Computed values

With PBE0-D3(BJ)//ωB97X-D3(BJ), we obtain for the oxidative addition reaction RhCl(CO)₂ + CH₃CH₂I → Rh(C₂H₅)ClI(CO)₂ in the gas phase (remark: the same calculation in ωB97M-V missed its lab check on transition metals' reaction enthalpies) an enthalpy of reaction at 298 K of -69.8 kJ mol⁻¹.
With PW6B95-D3(BJ)//ωB97X-D3(BJ), we obtain for the gas-phase ligand exchange MoO2F2 + BH3 → MoH(O)2F + BH2F (remark: not checked against measurements) an enthalpy of reaction at 298 K of -27.8 kJ mol⁻¹.
With r²SCAN+rVV10//PBE0-D3(BJ), we obtain for the gas-phase reaction cyclo[CH2CH2CH2CH2CH2] → cyclo[CH2CH2CH2CHCH] + H2 (remark: not checked against measurements) a reaction enthalpy at 298 K of 115.7 kJ mol⁻¹.
With ωB97M(2)//PBE0-D3(BJ), we obtain for the gas-phase reaction InCl2(NHEt) → InHCl2 + HN=CHMe (remark: not checked against measurements) a reaction enthalpy at 298 K of 93.2 kJ mol⁻¹.